Simulation summary

InGaZnO4 in the amorphous phase, In atom (bonded to 4 O; 2.97 Å from the defect) at an O vacancy holding two H (charge +2; as one H on metal and a hydroxyl; the missing O was bonded to 3 In and 1 Zn; nearest metals Zn at 1.7 Å, In at 2.2 Å, In at 2.3 Å, In at 2.5 Å and Zn at 3.0 Å) by r2SCAN meta-GGA (remark: such values missed their lab check, which had only other elements; a learned potential made the glass) -> quadrupole coupling C_Q of ¹¹⁵In 273 MHz, field-gradient asymmetry η 0.81